First-principles data

| Compound | Space group | System | Functional | Remark | Result | experiment |
|---|---|---|---|---|---|---|
| Cs2NaMnH6 | P-3m1 | (11-20) surface, 12.4 Å film | r2SCAN+rVV10 | - | conduction band minimum below the vacuum level 1.4 eV | - |
| triclinic Ni1 Pt1 Ru6 W4 | P1 | - | r2SCAN+rVV10 | - | electronic density of states near the Fermi level (within about 0.4 eV) 0.947 states/eV per atom; W2Ru3Ni–W2Ru3Pt mixing energy (Cm endmembers as reference) -0.791 meV/atom | - |
| orthorhombic ordered CdSe0.5Te0.5 | Pmn21 | (100) surface, 4.5 Å thick | r²SCAN | - | theoretical band gap 2.3 eV | - |
| monoclinic Cd1 S2 Se2 Zn3 | Cm | (010) surface, 5.9 Å thick | HSE | - | surface energy γ 0.4 J m-2 | - |
| monoclinic ordered MoSe0.5Te1.5 | Pm | - | SG4 | doubtful: it includes the strain energy of another functional's geometry | formation energy from the elements -0.4 eV atom⁻¹ | - |
| tetragonal Au4 Bi1 Pd5 | P4/mmm | (110) surface, 7.1 Å thick | WC | doubtful: the cells may differ in a second way, such as a distortion that only some of them made, so their differences needn't come from the stated change | work function Φ 5.1 eV | - |
| rhombohedral La2 Ni1 O6 Ti1 | R-3 | (11-20) surface, 5.6 Å thick | HSE | not the ground state | surface energy γ 1.0 J m-2 | - |
| In3Ga2P4Sb | R3m | (11-20) surface, 8.2 Å film | GGA-PBEsol | - | ionization potential (IP) 5.1 eV | - |
| rhombohedral Co1 Pt1 | R3m | (11-20) surface, 5.3 Å thick | GGA-PBEsol | - | total magnetic moment per atom 1.1 Bohr magnetons per atom | - |
| monoclinic Ag5 F6 | C2/m | - | HISS | - | theoretical band gap 0.0 eV | - |
| AcFBrI | R3m | sheet, 3 layers | r2SCAN+D3(BJ) | - | cleavage energy Ecl 0.2 J m-2 | - |
| tetragonal Co1 Hf1 Sc1 Zn1 | P4mm | (110) surface, 4.5 Å thick | HSE | doubtful: it includes the strain energy of another functional's geometry | surface energy γ 1.8 J m-2 | - |
| Pt3S2Se2Te2 | P3m1 | N substituting for Se (site 1 of 2), 1 in 8 | rev-vdW-DF2 | - | electronic density of states near the Fermi level (within about 0.4 eV) 0.324 states/eV per atom | - |
| TaTi2Sn2Se10 | P3m1 | neutral Se-on-Sn antisite (site 2 of 2), 45-atom cell, from the pure elements | HSE06+D3(BJ) | doubtful: it includes the strain energy of another functional's geometry | formation enthalpy 2.0 eV | - |
| orthorhombic Cu1 Hf1 S3 Tl1 | Cmcm | Br_S (3-fold site), 1 in every 18 substituted | GGA-PBEsol | doubtful | theoretical maximum gap around the Fermi energy 0.766 eV | - |
| rhombohedral C1 I12 Zr6 | R-3 | neutral Va_I (2-fold site), 38 atoms per supercell, pure elements as reference | r2SCAN+rVV10 | - | formation enthalpy 3.3 eV | - |
| K2VCl3F | Immm | S substituting for Cl (next to 1 V), 1 in 15 | HSE12 | not the ground state | theoretical maximum gap around the Fermi energy 2.768 eV; theoretical HOMO-LUMO energy gap ΔEHL 2.768 eV; total magnetic moment per cell 14 μB; maximum atom-resolved spin moment 2.404 μB | - |
| TiNbSi4 | F222 | (110) surface, 4.1 Å film | PET-OMAD-S (machine-learned potential) | - | surface energy γ 1.9 J m-2 | - |
| thortveitite (Sc2Si2O7) | C2/m | Fe_Sc, 1 in every 8 substituted | PBEsol+DMFT | - | largest paramagnetic-state d-shell local moment at long times 4.752 μB; maximum instantaneous local moment of a d shell 4.775 μB | - |
| tetragonal Ni1 Si1 Zr1 | P4/nmm | - | r2SCAN+rVV10 | - | electronic density of states near the Fermi level (within about 0.4 eV) 0.605 states/eV per atom | - |
| monoclinic Ag1 Ca1 S3 Y1 | P21/m | - | HSE | - | theoretical band gap 2.0 eV | - |
| trigonal N1 Si3 Zr5 | P-31m | neutral Va_N, 54-atom supercell | GGA-PBEsol | - | electronic density of states near the Fermi level (within about 0.4 eV) 0.475 states/eV per atom | - |
| chalcopyrite CdGeAs2 | I-42d | - | r²SCAN | - | lattice parameter a 5.981 Å; length of lattice vector c 11.29 Å | a = 5.943, c = 11.217 Å (tetragonal) |
| rhombohedral Ag4 Al1 Cu3 | R3m | (11-20) surface, 7.0 Å thick | HSE | doubtful: it includes the strain energy of another functional's geometry | surface energy γ 1.0 J m-2 | - |